{"compound": "amorphous ternary oxide containing indium and zinc in a mole ratio of 5 to 1", "system": "In atom (bonded to 4 O; to 5 O without the defect; 3.55 Å from the defect) at interstitial H (charge -1; as a hydroxyl; nearest metals Zn at 2.4 Å, Zn at 2.5 Å, In at 2.7 Å, In at 2.7 Å and In at 3.5 Å)", "method": "LAK on r²SCAN geometries", "remark": "such values missed their lab check, which had only other elements; a learned potential made the glass; it may ionize in a larger cell; metals trap two of the electrons, and in HSE06 such forms are almost never as stable as charge +1; includes a lasting rearrangement of the glass", "quadrupole coupling C_Q of ¹¹⁵In [MHz]": -309}
{"compound": "In2O3 in the amorphous state", "system": "In atom (bonded to 6 O at 2.11 to 2.36 Å), defect-free, quenched sample 2", "method": "DFT (r2SCAN)", "remark": "such values missed their lab check, which had only other elements; a learned potential made the glass", "quadrupole coupling C_Q of ¹¹⁵In [MHz]": -144, "field-gradient asymmetry η": 0.57}